two-step (AB) thermal ALD of Mo on single-crystal Mo(110), A = MoF₆, B = NH₃, doses: 10 Pa for 2 s then 100 Pa for 10 s, with 5 s purges by a mean-field microkinetic model on RPBE//rev-vdW-DF2 (worse than guessing on published processes) (remark: this model missed its lab check; no growth of Mo; that may be false, as this functional puts deposition too far uphill) => net Mo growth per cycle (100 °C) 0.00 atoms/nm², net Mo growth per cycle (200 °C) 0.00 atoms/nm²